Q: What does PBEsol give for ordered BeZn2.5Hg1.5Te5 (Pm)?
A: The absorption edge at α = 10 μm⁻¹ is 1.928 eV, the 589 nm reflectivity is 37.85 %, the index of refraction at 589 nm is 4.023, the optical extinction coefficient at a wavelength of 589 nm is 0.813, the index of refraction at 193 nm is 1.218 and the optical extinction coefficient at a wavelength of 193 nm is 2.370.

Q: What does r2SCAN+rVV10 give for PtS3Si (C2/m)?
A: The absorption edge at α = 10 μm⁻¹ is 2.610 eV, the 589 nm reflectivity is 26.68 %, the index of refraction at 589 nm is 3.136, the optical extinction coefficient at a wavelength of 589 nm is 0.013, the index of refraction at 193 nm is 2.598 and the optical extinction coefficient at a wavelength of 193 nm is 1.765.

Task: estimate the PBEsol+D3 result for ordered Zn0.2Cd0.8Se0.4S0.6 (C2).
Answer: absorption edge at α = 10 μm⁻¹ 2.491 eV, 589 nm reflectivity 23.21 %, index of refraction at 589 nm 2.811, optical extinction coefficient at a wavelength of 589 nm 0.345, index of refraction at 193 nm 1.947 and optical extinction coefficient at a wavelength of 193 nm 1.608

Task: estimate the r2SCAN result for Sr2InGa3S8 (P222).
Answer: absorption edge at α = 10 μm⁻¹ 3.855 eV, 589 nm reflectivity 17.36 %, index of refraction at 589 nm 2.428, optical extinction coefficient at a wavelength of 589 nm 0.000, index of refraction at 193 nm 2.703 and optical extinction coefficient at a wavelength of 193 nm 1.912

Q: What does PBEsol give for CoRh3As4P4 (P1)?
A: The absorption edge at α = 10 μm⁻¹ is 1.027 eV, the 589 nm reflectivity is 50.18 %, the index of refraction at 589 nm is 5.175, the optical extinction coefficient at a wavelength of 589 nm is 1.849, the index of refraction at 193 nm is 1.459 and the optical extinction coefficient at a wavelength of 193 nm is 2.457.

Q: What does rev-vdW-DF2 give for ordered SnSe0.5S0.5 (Pm)?
A: The absorption edge at α = 10 μm⁻¹ is 1.191 eV, the 589 nm reflectivity is 54.92 %, the index of refraction at 589 nm is 4.465, the optical extinction coefficient at a wavelength of 589 nm is 3.123, the index of refraction at 193 nm is 1.030 and the optical extinction coefficient at a wavelength of 193 nm is 1.901.

Task: estimate the r2SCAN result for Cu2GeTeSe2 (Cmc21).
Answer: absorption edge at α = 10 μm⁻¹ 1.087 eV, 589 nm reflectivity 35.59 %, index of refraction at 589 nm 3.226, optical extinction coefficient at a wavelength of 589 nm 1.474, index of refraction at 193 nm 2.085 and optical extinction coefficient at a wavelength of 193 nm 1.778

Task: estimate the r2SCAN result for O12TeW3 (R-3).
Answer: absorption edge at α = 10 μm⁻¹ 2.886 eV, 589 nm reflectivity 23.26 %, index of refraction at 589 nm 2.863, optical extinction coefficient at a wavelength of 589 nm 0.000, index of refraction at 193 nm 1.178 and optical extinction coefficient at a wavelength of 193 nm 1.279